Simulation summary

An O atom (bonded to 1 In, 1 Ga and 1 Zn; 2.94 Å from the defect) at an O vacancy holding one H (charge +1; as H on metal; the missing O was bonded to 2 In, 1 Ga and 1 Zn; nearest metals Ga at 1.7 Å, In at 2.4 Å, Zn at 2.6 Å, In at 2.8 Å and Zn at 3.2 Å) in amorphous InGaZnO4 was studied in HSE06 on r2SCAN geometries (remark: such values missed their lab check; a learned potential made the glass), where its nuclear quadrupole coupling constant C_Q of ¹⁷O equals 6.01 MHz.